Simulation summary

With PBEsol, we obtain for He in an interstitial position (Heᵢ) in cubic boron nitride (lowest-energy structure on the migration pathway) (remark: not checked against measurements) a relaxation volume in charge state 0 of 4.0 Å3. With PBEsol, we obtain for the 8-formula-unit SrTiO₃ perovskite supercell with 4 Ca substituted for Sr (single SQS, (111) film coherently strained to SrRuO₃, space group P1) (remark: not checked against measurements) a lowest zone-centre optical mode frequency (40-atom cell, LO–TO splitting neglected) of 40 cm-1 and a highest long-wavelength optical phonon frequency (40-atom cell, no longitudinal-transverse splitting) of 803 cm-1. With r2SCAN+rVV10//rev-vdW-DF2, we obtain for Al(Me-amd)(C₂H₅) adsorbed on Al/Ru-terminated RuAl(110) (Me-amd: N,N'-dimethylacetamidinate) (remark: the same calculation in rev-vdW-DF2 missed its lab check; the slab's lower magnetic state isn't used) an E_f (vs. Al(s), CH₄(g), NH₃(g), H₂(g)) of 3.10 eV. With TASK on r2SCAN geometries, we obtain for crystalline BP (F-43m) containing 6.25 Si_P impurities per hundred P sites (2.7×10²¹ cm⁻³) (non-SOC calculation, ordered array of neutral impurities, host at its undoped r2SCAN lattice constants) (remark: not checked against measurements) a Fermi energy measured down from the top of the valence band in the dopant-free host with as many holes and a uniform neutralizing background of 0.622 eV. With HSE06, we obtain for substitutional Ta on the Al site (Ta_Al) in alpha-aluminum oxide (charge -3, spin 1/2, about C1 symmetry, nucleus: Al with 6 O at 1.86 to 2.07 Å, 3.59 Å from the atom with the most spin) (remark: this charge is never the stable one; the isotropic part lacks core polarization) a ²⁷Al isotropic hyperfine coupling constant of 12.4 MHz and a b(²⁷Al) = (A∥ − A_iso)/2 of 0.87 MHz. With r2SCAN+rVV10, we obtain for the reaction P-O + CH3OH → P-OCH3 + H-O of one molecule with one P-O bond in borophosphosilicate glass with a 3:2:14 molar ratio of boron to phosphorus to silicon (model composition Si₂₈B₆P₄O₇₅) (reacted state of one typical bond of 1.57 Å, first shell of 4 O around the attacked P and 1 P + 1 Si around the departing O, whose bond angle is 123°) (remark: the glass is a bond-switching model) an internuclear distance r between the attacked phosphorus and the leaving oxygen of 3.14 angstrom, an internuclear distance r between the attacked phosphorus and the oxygen of the attacking molecule of 1.56 angstrom, a distance between the O of the molecule and the transferred H of 2.73 angstrom and a separation between the departing oxygen and the hydrogen being transferred of 0.97 angstrom. With r²SCAN, we obtain for the C–Hf complex (C_Si–Hf_Si) in β-silicon nitride in #176 (N↑ − N↓ equivalent to 1 μB at q = -1 and 0 μB at q = -2) (remark: it has rearranged away from the named sites; such energies were too low in their lab check) a vertical transition energy for radiative electron capture, initial charge state -1 of 0.06 eV and a vertical photoionization energy for hole emission from charge state -1 of 4.92 eV. With r2SCAN+rVV10 with HSE06 band edges, we obtain for substitutional Gd on the Mo site (Gd_Mo) in alpha-molybdenum ditelluride (at the chemical-potential limit giving the lowest formation energy, Δμ(Gd) = -3.91 eV, Δμ(Mo) = -0.55 eV (elemental references)) (remark: the defect may not keep this charge in a larger cell; the guest's 4f shell is frozen; not checked against measurements) a defect formation energy ΔHD,q (q = +1, EF = EV) of 3.08 eV. Calculations on P interstitial migration in cubic cobalt disilicide in #225 (resting configuration: P substitutes for Co and expels it, in 1 bar PH₃ + 1 bar H₂, ideal dilute solution without compound formation) with r2SCAN + harmonic transition-state theory (remark: not checked against measurements; reaching this path from the most stable site may cost more) yield a log10 permeability in atoms/(m·s) at 100 °C of -29.8, a log10 permeability in atoms/(m·s) at 400 °C of -6.1 and a log10 permeability in atoms/(m·s) at 800 °C of 5.1. With r2SCAN+rVV10, we obtain for the reaction Si-O + H2 → Si-H + H-O of one molecule with one Si-O bond in amorphous-phase Hf₂Si₂O₅N₂ (single Si–O bond (1.61 Å) selected for a low-lying transition state, with the Si under attack coordinated by 3 O + 1 N and the leaving O coordinated by 1 Si + 1 Hf, angle to the bond 97°) (remark: this method missed its lab check on reaction energies; a learned potential made the glass; other bonds change too; the search is unsure in glasses with a metal; the attacked bond doesn't fully break) a Gibbs energy of reaction ΔrG (25 °C, all partial pressures 1 bar) of 1.53 eV, a Gibbs energy of reaction ΔrG (400 °C, all partial pressures 1 bar) of 2.00 eV and a Gibbs energy of reaction ΔrG (900 °C, all partial pressures 1 bar) of 2.64 eV. Calculations on the reaction CH3CH(CH3)NH* → CH3CH(CH3)N* + H* on Al-terminated NiAl(100) with harmonic transition-state theory on rev-vdW-DF2 (remark: this method missed its lab check on barriers) yield a log10 of the forward rate constant in s⁻¹ at 200 °C of 2.6, a log10 of the forward rate constant in s⁻¹ at 300 °C of 4.5, a log10 of the forward rate constant in s⁻¹ at 400 °C of 5.9 and a log10(k_rev/s⁻¹) at 300 °C, per site at unit coverages of 5.1. Calculations on the aqueous cleavage of the Si-Sb bond of SiH2(OH)-SbH2 (a cluster model of antimony-doped silicon) by F⁻ with NH4⁺ (3 additional explicit water molecules, 1 M preassociated etchant, associative pathway) with B3LYP-D4/C-PCM (remark: this method missed its lab check; the vibrations don't confirm a saddle) yield a ΔG at 25 °C from the lower to the upper of the two points defining the ωB97M-V barrier of 46.5 kJ mol⁻¹. With HSE06 on r2SCAN+rVV10 geometries, we obtain for planar-constrained hexagonal h-AlN with 8.33% of the cations replaced by In and 8.33% by Y (relaxed lattice parameters and positions (zero stress), one Al₄₀In₄Y₄N₄₈ SQS, no configurational averaging) (remark: not checked against measurements) a valence band offset relative to the wurtzite phase (anion-aligned) of 0.99 eV and a LUMO level relative to the wurtzite phase's LUMO, aligned at the anions of 0.26 eV. With harmonic transition-state theory on RPBE//rev-vdW-DF2, we obtain for the reaction CH3N(C)CH2CNCH* → CH3N(C)CH2CNC* + H* on Co(0001) a log10 of the forward rate constant in s⁻¹ at 200 °C of 11.2, a log10 of the forward rate constant in s⁻¹ at 300 °C of 11.6, a log10 of the forward rate constant in s⁻¹ at 400 °C of 11.9 and a log10(k_rev/s⁻¹) at 300 °C, per site at unit coverages of 8.7. Calculations on a surface O atom (bonded to H and 2 Zn; accepting an H bond from O; 0.2 Å above the adsorbate-free surface's top heavy atom) beside the adsorbed product of the step O-H* + In(NMe2)3 → O-In(NMe2)2* + HNMe2 on hydroxylated wurtzite ZnO(0001), with 5.6 bridging OH per nm² (coverage 0.92 per nm²) with r2SCAN+rVV10 (remark: the slab has an unscreened polarization field; the product may have lower forms) yield an oxygen–hydrogen bond length of 0.96 angstrom, an oxygen–zinc bond length of 2.07 angstrom and a d(H···A) of the H-bond accepted from O of 1.95 angstrom. With HSE06 on r2SCAN geometries, we obtain for a Ga atom (bonded to 4 O; 3.25 Å from the defect) (the higher in coupling of 2 such) at an O vacancy holding two H (charge 0; as two H on metals; the missing O was bonded to 2 Ga and 1 Zn; nearest metals Ga at 2.0 Å, Zn at 2.0 Å, Ga at 2.3 Å, Ga at 3.2 Å and Ga at 3.2 Å) in amorphous Ga-Zn-O with Ga:Zn = 2:1 (remark: such values missed their lab check; a learned potential made the glass) a ⁷¹Ga NMR quadrupolar coupling parameter C_Q of 25.3 MHz.